Computed values

## Sr<sub>2</sub>CeZrN<sub>4</sub> (P2/c, No. 13), 2/2 superlattice
r2SCAN results
remark: doubtful
m<sub>e</sub>*: 0.53 m₀

## VCoIrSi<sub>3</sub> (R3m, No. 160), 2/2 superlattice
PBEsol results
heat of formation: -0.55 eV atom⁻¹